Simulation summary

In3Al5N8 (space group Cm), neutral N vacancy (site 1 of 8), 48-atom cell / r²SCAN / mean outward shift of the defect site's first shell of neighbours: -0.017 Å / largest shift of a host atom: 0.258 Å
Ba5CaMg4 (space group P4/mmm), (101) surface, 12.6 Å film / r²SCAN / work function: 2.66 eV
SrAgCrSe3 (space group P2_1/m), neutral strontium monovacancy (V(Sr)), vs. pure elements, 24 atoms/cell / PBEsol / defect formation energy: 4.46 eV
hexagonal Ni3Sn, (10-10) surface plane, 13.6 Å thick film / vdW-DF3-opt2 / density of states within about 0.2 eV of the Fermi level: 0.900 states/eV per atom